Calculated properties

Ta$_5$HfN$_6$ (P$\bar{3}$m1), neutral N self-interstitial (N$_{\mathrm{i}}$), 48-atom cell, from the pure elements
functional: TM
remark: doubtful: it includes the strain energy of another functional's geometry
defect formation energy: 3.36 eV

Rh$_4$MgSr (F$\bar{4}$3m)
functional: PBEsol
DOS within ~0.4 eV of E$_F$: 1.146 states/eV per atom
Voigt–Reuss–Hill shear modulus: 38.96 GPa
E$_{VRH}$: 107.2 GPa
elastic modulus C$_{11}$: 176.5 GPa
elastic modulus C$_{12}$: 127.2 GPa
elastic modulus C$_{44}$: 52.90 GPa

ordered Mg$_{0.5}$Cd$_{0.5}$S (P$\bar{4}$m2)
functional: PET-OMat-S (machine-learned potential)
Debye temperature derived from elastic moduli: 268.5 K

CoIr$_2$Ru (I$\bar{4}$m2)
functional: r²SCAN
DOS within ~0.4 eV of E$_F$: 1.194 states/eV per atom

SnGe$_5$ (Pmm2), neutral vacancy on the Ge sublattice (V$_{\mathrm{Ge}}$) (site 7 of 7), 24-atom cell
functional: vdW-DF3-opt1
DOS within ~0.4 eV of E$_F$: 0.290 states/eV per atom

Ga$_2$RuFe$_3$ (P1)
functional: r²SCAN
ΔE$_f$: -0.12 eV per atom

ordered Sn$_2$Mg$_{0.5}$Zn$_{0.5}$O$_3$ (Pm)
functional: PBEsol
calculated band gap: 0.86 eV

GaB$_4$P$_5$ (R3m), neutral H interstitial (H$_{\mathrm{i}}$), 30-atom cell
functional: LDA
DOS within ~0.4 eV of E$_F$: 0.095 states/eV per atom